DFT results

We ran transition-state theory on HSE06-D3(BJ)//r²SCAN+rVV10 on the reaction MoCl5 → MoCl4* + Cl* at a full inhibitor layer of butyl(dimethylamino)dimethylsilane (bound by SiMe2(nBu)(NMe2) + H* → SiC6H15* + C2H7N; 2.7 per nm²), less one molecule per cell, on amorphous Al2O3 with 7.2 OH per nm² (1.11 nm² cell, gas at 10 Pa) (remark: not checked against measurements; an unconfirmed saddle; one patch of a glass that a learned potential made; the reference layer relaxed to a lower form; the slab has a lower form; with estimated vibrations) and found that its base-10 logarithm of the unimolecular rate constant from the adsorbed state in s⁻¹ at 400 °C is 2.7.
We ran transition-state theory on HSE06-D3(BJ)//r²SCAN+rVV10 on the reaction [C2H3O2]* + Ru(chd)(CO)3 → [C2H3O2]Ru(chd)(CO)2* + CO (Ru(chd)(CO)3 = tricarbonyl(1,3-cyclohexadiene)ruthenium) at a full inhibitor layer of acetic acid (bound by AcOH + OH* → C2H3O2* + H2O; 0.7 per nm²) on methylated amorphous SiO2 with 2.8 Si-CH3/nm² and 1.4 OH/nm² (model of SiOCH) (1.45 nm² surface unit cell, gas-phase pressure of 10 Pa) (remark: not checked against measurements; an unconfirmed saddle; one patch of a glass that a learned potential made; the slab may have a lower form; with estimated vibrations) and found that its base-10 logarithm of the unimolecular rate constant from the adsorbed state in s⁻¹ at 250 °C is -4.3.
When the reaction [C5H7O2]* + Ti(NMe2)4 → NMe2* + [C5H7O2]Ti(NMe2)3 (Ti(NMe2)4 = tetrakis(dimethylamido)titanium) at a full inhibitor layer of acetylacetone (enol) (bound by Hacac + NH2* → C5H7O2* + NH3; 3.4 per nm²), less one molecule per cell, on non-crystalline Si3N4 with 4.3 surface NH2 and 4.3 surface NH per square nanometer (1.16 nm² surface unit cell, gas-phase pressure of 10 Pa) is calculated with transition-state theory on rev-vdW-DF2//r²SCAN+rVV10 (remark: not checked against measurements; from a constrained structure, not a true saddle; its edge-sharing tetrahedra may be unusually reactive; one patch of a glass that a learned potential made; the slab has a lower form; with estimated vibrations), the base-10 logarithm of the unimolecular rate constant from the adsorbed state in s⁻¹ at 250 °C is -25.0.